DFT results

According to HSE06 hybrid DFT, a (101̄0)-oriented Ni₇Cu₂ surface (space group P6̄2m) (11.7-Å-thick slab) has a calculated band gap E_g of 0.00 eV.
According to HISS, a two-dimensional crystal of NbPo₂H (space group R3m) (N = 3 layers) has a calculated band gap E_g of 1.35 eV.